{"formula": "NbTa2AsP2", "sg": "#38", "xc": "PBEsol", "longitudinal sound speed in the polycrystalline material [km s⁻¹]": 5.988, "aggregate shear-wave velocity VS [km s⁻¹]": 3.490, "Debye temperature from elastic constants [K]": 457.2}
{"formula": "PdCuHf2", "sg": "#225", "xc": "PET-OMat-S (machine-learned potential)", "longitudinal sound speed in the polycrystalline material [km s⁻¹]": 3.708, "aggregate shear-wave velocity VS [km s⁻¹]": 1.444, "Debye temperature from elastic constants [K]": 186.8}